Calculated properties

## CuRbCl3 (#139), neutral point defect Cl_{Cu} (4-fold site), relative to the pure elements, supercell of 30 atoms
PBEsol results
formation energy: 1.92 eV

## PtNiLa2O6 (#12), neutral point defect H_{i}, supercell of 30 atoms
PBEsol results
remark: not the ground state
net spin moment of the cell: 5 μB
largest spin moment on one atom: 1.301 μB

## Pb2MgI6 (#12)
vdW-DF-C09 results
remark: doubtful: it includes the strain energy of another functional's geometry
formation energy: -1.19 eV/atom

## Ga2In4As3Sb3 (#156), point defect Pb_{In} (site 4 of 4), 1 of 12 replaced
GAM results
calculated gap between filled and empty levels: 0.000 eV

## CdMgTe2 (#8)
HSE06 results
shortest distance between two atoms: 2.796 Å

## CsInVCl6 (P312), (11-20) surface, 13.0 Å film
r2SCAN results
remark: not the ground state
surface energy: 0.27 J/m2

## Ni6BSn2 (#225)
MACE-MPA-0 (machine-learned potential) results
bulk modulus: 157 GPa

## Ag2S3(100) surface (#43), 9.0 Å thick
HSE06 results
calculated band gap: 1.65 eV